{"compound": "gas-phase dissociative ionization e⁻ + Cu(NH2)(acac) → Cu(NH2) + acac⁺ (rearranged) + 2 e⁻", "system": "acac: acetylacetonato", "method": "r2SCAN-D4//ωB97X-D3(BJ)", "remark": "not checked against measurements", "thermochemical threshold at 0 K [eV]": 12.06}
{"compound": "gas-phase dissociative ionization e⁻ + Zn(NMe2) → Zn + NMe2⁺ + 2 e⁻", "method": "PBE0-D3(BJ)//ωB97X-D3(BJ)", "remark": "not checked against measurements; a ground state's spin is unsure; the ion is taken intact, though it has a lower isomer", "thermochemical threshold at 0 K [eV]": 9.05}